Simulation summary

With ωB97M-V//ωB97X-D3(BJ), we obtain for gaseous GeMe3(OAc) (name: (acetato)trimethylgermane) an energy of the relaxed cation relative to the cation at the neutral geometry of -1.01 eV. Calculations on gaseous pyrazine with ωB97M-V//ωB97X-D3(BJ) yield an energy of the relaxed cation relative to the cation at the neutral geometry of -0.42 eV.